Simulation summary

K4ThO4 (C2/m) by mBEEF (remark: doubtful) -> harmonic mean of the directional hole effective masses 3.484 m_e
Al3B2P5 (I-4m2) by PBEsol -> harmonic mean of the directional hole effective masses 0.371 m_e
K2NiF4-type Ca2SiO4 (I4/mmm), at 4 GPa by PBEsol -> harmonic mean of the directional hole effective masses 1.052 m_e
NaBaSnNbO6 (F-43m) by PBEsol (remark: doubtful) -> harmonic mean of the directional hole effective masses 1.402 m_e
scheelite-type YVO4, -1.2% biaxial strain parallel to (100) by PBEsol (remark: doubtful) -> harmonic mean of the directional hole effective masses 1.991 m_e
Y4Bi2Se9 (P-1) by rev-vdW-DF2 -> harmonic mean of the directional hole effective masses 0.756 m_e
K2TaSBr5 (I4mm) by r2SCAN (remark: doubtful) -> harmonic mean of the directional hole effective masses 1.207 m_e
PbCd3Se2S2 (P1), P1-type order, 68% pairs of dissimilar atoms by PBEsol -> harmonic mean of the directional hole effective masses 0.784 m_e, total energy with respect to the Cm configuration with 64% unlike-atom pairs 6.646 meV/atom
PbZn7O8 (P3m1), +1.5% biaxial strain parallel to (0001) by r2SCAN -> harmonic mean of the directional hole effective masses 2.227 m_e, strain energy per atom 3.373 meV/atom, half-trace of the in-plane stress tensor (compression negative) 2.895 GPa
Ba2MnP2O8 (C2/m), -1.6% biaxial strain parallel to (001) by PBEsol (remark: doubtful) -> harmonic mean of the directional hole effective masses 1.889 m_e
C11H12FIN4O3 (P1), at 2 GPa by rVV10 -> harmonic mean of the directional hole effective masses 1.927 m_e
C8H2Cl4O4 (C2/m), at 4.5 GPa by HSE06+D3 (remark: doubtful) -> harmonic mean of the directional hole effective masses 2.808 m_e
β-CuCNS (R3m), ε = +1.6% along [11-20], all other strain components zero by r2SCAN -> harmonic mean of the directional hole effective masses 0.715 m_e, strain energy per atom 0.536 meV/atom, σ_uniaxial (tensile > 0) 0.882 GPa
Sc2O2Se (Immm) by PBEsol -> harmonic mean of the directional hole effective masses 1.130 m_e
C6H10F6N2Si (P2/c), at 4 GPa by r2SCAN+D3(BJ) -> harmonic mean of the directional hole effective masses 3.879 m_e
Sn2ZnO2Cl2 (C2/m) by rev-vdW-DF2 -> harmonic mean of the directional hole effective masses 0.966 m_e
Al2SeS (P2_1/m), keeping the Ga2SeS lattice by LDA -> harmonic mean of the directional hole effective masses 0.439 m_e
InSb3STe5 (Cm) by r2SCAN (remark: doubtful) -> harmonic mean of the directional hole effective masses 0.254 m_e
Si2H7NS (Cc) by rVV10 (remark: doubtful) -> harmonic mean of the directional hole effective masses 1.856 m_e
H3Se2 (P1), at 2 GPa by HSE06+D3 (remark: doubtful) -> harmonic mean of the directional hole effective masses 1.012 m_e
Cu2ZnHfS4 (P-42m) by r2SCAN (remark: doubtful) -> harmonic mean of the directional hole effective masses 1.260 m_e
BaCaBiBr (R-3m), ε = -4.5% along [1-100], all other strain components zero by r2SCAN -> harmonic mean of the directional hole effective masses 1.205 m_e, strain energy per atom 12.63 meV/atom, σ_uniaxial (tensile > 0) -2.192 GPa
Na2CN2 (C2/m), under biaxial strain of +2% in the (001) plane, other dimensions fixed by PBEsol -> harmonic mean of the directional hole effective masses 2.488 m_e, strain energy per atom 2.824 meV/atom, half-trace of the in-plane stress tensor (compression negative) 1.846 GPa
Ba2Al2O5 (P4/mmm) by PBEsol (remark: doubtful) -> harmonic mean of the directional hole effective masses 0.992 m_e
C8H6F4 (P-1) by HSE06+D3(BJ) (remark: doubtful) -> harmonic mean of the directional hole effective masses 5.080 m_e
CO2 (P6_222) by mBJ (remark: doubtful) -> harmonic mean of the directional hole effective masses 2.250 m_e
Hf2SnSiO8 (Cmm2) by mBJ -> harmonic mean of the directional hole effective masses 2.362 m_e
C2H12F6N6Ti (C2/m), +1.2% biaxial strain parallel to (001) by rVV10 (remark: doubtful) -> harmonic mean of the directional hole effective masses 2.278 m_e
HgCl2 (Cmc2_1) by LDA (remark: doubtful) -> harmonic mean of the directional hole effective masses 3.048 m_e
CuGaClBr3 (P1) by HSE06 (remark: doubtful) -> harmonic mean of the directional hole effective masses 1.706 m_e
NaCdI3 (R-3), -2% biaxial strain in the (0001) plane by PBEsol -> harmonic mean of the directional hole effective masses 0.855 m_e, strain energy per atom 2.822 meV/atom, half-trace of the in-plane stress tensor (compression negative) -0.578 GPa
C18H4Cl4P4S4 (P-1) by rVV10 (remark: doubtful: the cells may differ in a second way, such as a distortion that only some of them made, so their differences needn't come from the stated change) -> harmonic mean of the directional hole effective masses 2.129 m_e